{"compound": "zinc monoxide", "system": "complex formed by zinc-site silver and lithium in an interstitial position, charge +1, spin 1/2, about Cs symmetry, nucleus: Zn with 4 O at 1.95 to 1.99 Å, 2.97 Å from the atom with the most spin, mean of 2 alike", "method": "r²SCAN on HSE06 geometries", "remark": "the isotropic part lacks core polarization", "isotropic hyperfine coupling constant of ⁶⁷Zn [MHz]": -7.57, "⁶⁷Zn dipolar hyperfine coupling T (A∥ = a_iso + 2T) [MHz]": -1.19}